Computed values

| Compound | Case | Theory | Remark | Infrared intensity (per cell, summed over both in-plane directions) [km/mol] |
|---|---|---|---|---|
| clean Si(111)-2×2 with adatoms | band of the symmetric Si-H stretch of SiH3 bonded to Si (one mode per cell) at the reacting site after the step SiH4(g) → SiH3* + H* (at an adatom and the nearest rest atom (bare Si and bare Si)), 1.5 nm² cell | PBEsol | not checked against measurements; the product may have lower forms; rough, from few k-points | 1.1 |
| α-cristobalite SiO2(101) with 4.9 single silanols per nm² | band of the Hf-O stretch of OH bonded to Hf (the 3rd highest in wavenumber of 3 such; 2 modes per cell) at the reacting site before the step Hf-O-H* + SiCl4 → Hf-O-SiCl3* + HCl (earlier: HfCl4 binds at O-H and loses Cl as HCl, then H2O replaces the grafted group's Cl with OH, releasing HCl (three times)), 1.6 nm² cell | PBEsol | not checked against measurements; rough, from few k-points | 410 |